Calculated properties

## AuNaSn (Pnma, no. 62)
r2SCAN results
total magnetic moment per atom: 0.00 μ_B/atom

## BaCs₂Ge₄ (P3m1, no. 156)
r2SCAN results
total magnetic moment per atom: 0.00 μ_B/atom

## LuO₆Se₂Tl (P-3m1, no. 164)
r2SCAN results
total magnetic moment per atom: 0.00 μ_B/atom

## AgCs₂CuF₆ (Fm-3m, no. 225)
HSE06 results
total magnetic moment per atom: 0.00 μ_B/atom

## Mg(OH)2 (P31m)
r²SCAN+D3 results
total magnetic moment per atom: 0.00 μ_B/atom

## HHfLuO₃ (Pc, no. 7)
r2SCAN results
total magnetic moment per atom: 0.00 μ_B/atom

## GeO₁₂V₅ (Cmmm, no. 65)
r2SCAN results
total magnetic moment per atom: 0.00 μ_B/atom

## BrCl₂Cs (Pnma, no. 62)
r²SCAN+rVV10 results
total magnetic moment per atom: 0.00 μ_B/atom

## PaSe₃Tl (Pnma, no. 62)
r²SCAN+rVV10 results
total magnetic moment per atom: 0.00 μ_B/atom

## OSr (Pm-3m, no. 221)
r²SCAN+rVV10 results
total magnetic moment per atom: 0.00 μ_B/atom

## BaCuLaO₅Tl (C2, no. 5)
r2SCAN results
total magnetic moment per atom: 0.00 μ_B/atom

## L21 MgNi₂Sn
PBE results
total magnetic moment per atom: 0.00 μ_B/atom

## Tl2HgSnTe4 (I-42m)
PBE results
total magnetic moment per atom: 0.00 μ_B/atom

## Pb₂Pt₃S₂ (R-3m, no. 166)
r2SCAN results
total magnetic moment per atom: 0.00 μ_B/atom

## W4IrB4 (C2/m)
r2SCAN results
total magnetic moment per atom: 0.00 μ_B/atom

## C₂LiMoSc₂ (P-6m2, no. 187)
r2SCAN results
total magnetic moment per atom: 0.00 μ_B/atom